Computed values

TiPbLi2O4 [Pmn21] by r²SCAN → calculated min. direct gap (incl. SOC) 3.58 eV
NiTi4Zr [P4/mmm] by r²SCAN → CIE 1976 lightness 80, CIELAB red-green coordinate a* 3, b* (CIELAB color) 9, chroma C* 10
Ag3IrMg6 [P21/m] by r²SCAN → nearest-neighbour bond length d(Mg–Ir) 2.66 Å, nearest-neighbour bond length d(Mg–Ag) 2.75 Å, shortest Mg–Mg bond length 2.83 Å
NiPO4 [C2] by r2SCAN+U → heat of formation -1.69 eV per atom